When ZnAlSiN3 (No. 4) is calculated with PET-MAD-S 1.6 (machine-learned potential), the bulk modulus is 196 GPa.

When Ru2Ni3Ag (No. 123) is calculated with PET-OMat-S (machine-learned potential), the bulk modulus is 187 GPa.

When Ag2LaInSi (No. 107) is calculated with GGA-PBEsol, the bulk modulus is 88 GPa.

We ran PET-OMAD-S (machine-learned potential) on TiMo2SiC2 (No. 194) and found that its bulk modulus is 235 GPa.

We ran GGA-PBEsol on ordered Hf0.75Ti0.25RhBi (No. 215) and found that its bulk modulus is 140 GPa.

We ran MACE-MPA-0 (machine-learned potential) on Sc2HfN2 (No. 71) and found that its bulk modulus is 152 GPa.

We ran HSE on TaAgPtZn (No. 119) (remark: doubtful: it relaxed to a cell whose proportions differ from the given one's by over 8%) and found that its bulk modulus is 189 GPa.

We ran PET-OMat-S (machine-learned potential) on IrAlCu2 (No. 99) and found that its bulk modulus is 171 GPa.

We ran SevenNet-l3i5 (machine-learned potential) on TiPtZn (No. 63) and found that its bulk modulus is 138 GPa.

When MgPd2Sb (No. 225) is calculated with r²SCAN, the bulk modulus is 119 GPa.

We ran PET-MAD-S 1.6 (machine-learned potential) on RhPtZnIn (No. 47) and found that its bulk modulus is 157 GPa.

When ordered CuAl0.5Ga1.5O4 (No. 166) is calculated with GGA-PBEsol, the bulk modulus is 186 GPa.